Computed values

With r²SCAN, we obtain for a (013)-oriented SnIn2O5 surface (space group Pnma) a valence band maximum below the vacuum level of 6.87 eV. Calculations on a (100)-oriented TaTiO4 surface (space group I41md) with r²SCAN yield a valence band maximum below the vacuum level of 4.30 eV. With r²SCAN+rVV10, we obtain for a (0001)-oriented InScTe2 surface (space group R-3m) a valence band maximum below the vacuum level of 3.61 eV. With r²SCAN+U+rVV10, we obtain for the (010) surface of sidorenkite (Na3MnCO7P) a valence band maximum below the vacuum level of 4.18 eV. With r²SCAN, we obtain for a (011)-oriented CuLi2O2 surface (space group Immm) a valence band maximum below the vacuum level of 3.28 eV. Calculations on a (10-10)-oriented CuLa3GeSe7 surface (space group P63) with r²SCAN+rVV10 yield a valence band maximum below the vacuum level of 5.44 eV. Calculations on a (001)-oriented PdLi2O3 surface (space group C2/m) with r²SCAN yield a valence band maximum below the vacuum level of 3.83 eV. With r²SCAN+rVV10, we obtain for a (10-10)-oriented CdK6Te4 surface (space group P63mc) a valence band maximum below the vacuum level of 3.26 eV.